{"compound": "1T-VSe2", "space_group": "P-3m1", "system": "+2% uniaxial strain along [0001], other dimensions held", "method": "rVV10", "lowest q = 0 optical phonon frequency ν_opt (minus sign if imaginary) [cm^-1]": 133.8}
{"compound": "tetragonal AuTi3", "space_group": "P4/mmm, no. 123", "system": "on the lattice of Ti3Cu", "method": "HSE06", "lowest q = 0 optical phonon frequency ν_opt (minus sign if imaginary) [cm^-1]": 118.3}
{"compound": "cubic NbCrBa2S6", "space_group": "Fm-3m, no. 225", "method": "rev-vdW-DF2", "remark": "not the ground state", "total magnetic moment per atom [μB/atom]": 0.3}
{"compound": "tetragonal PdWHf2", "space_group": "P4/mmm, no. 123", "method": "r²SCAN", "E_f [eV atom⁻¹]": -0.4}
{"compound": "tetragonal Ag2RhTi", "space_group": "I4/mmm, no. 139", "system": "at 4.5 GPa", "method": "HISS", "lowest q = 0 optical phonon frequency ν_opt (minus sign if imaginary) [cm^-1]": -72.82}
{"compound": "monoclinic Hg5Ir2", "space_group": "C2/m, no. 12", "method": "HSE06", "θ_D from the mean sound velocity [K]": 155.8}
{"compound": "hexagonal Ni5Nb", "space_group": "P-62m, no. 189", "method": "HSE06", "elastic constant C33 [GPa]": 393.6, "elastic constant C44 [GPa]": 67.89, "Poisson's ratio (Hill)": 0.351, "speed of sound (longitudinal, polycrystalline) [km/s]": 5.879, "v_t (polycrystal) [km/s]": 2.818, "θ_D from the mean sound velocity [K]": 418.6}
{"compound": "Zr2Ir", "space_group": "I4/mcm", "system": "+4.5% shear strain between [100] and [001]", "method": "r²SCAN", "DOS within ~0.2 eV of E_F [states/eV per atom]": 0.999, "ΔE vs. the undeformed cell [meV per atom]": 5.431, "shear stress [GPa]": 1.840}